We ran optB88-vdW on neutral xenon in an interstitial position ($\mathrm{Xe_{i}}$) in Pt1 Sr2 Zn7 (space group P-4m2) (30-atom cell, from the pure elements) (remark: doubtful: it includes the strain energy of another functional's geometry) and found that its formation energy is 6.82 eV.

We ran r²SCAN on a neutral tellurium vacancy ($\mathrm{V_{Te}}$) (5-fold site) in Pb1 Te4 Y2 (space group P-1) (35-atom cell, from the pure elements) (remark: doubtful: it includes the strain energy of another functional's geometry) and found that its formation energy is 3.07 eV.

When a neutral native chlorine interstitial ($\mathrm{Cl_{i}}$) in Cl1 F3 Sn2 (space group P2$_{1}$3) (24-atom cell, from the pure elements) is calculated with GGA-PBEsol, the formation energy is 0.45 eV.

We ran r²SCAN on a neutral K-on-Rb antisite in Rb2KAg3Sb2 (space group R-3m) (32-atom cell, from the pure elements) and found that its formation energy is -0.07 eV.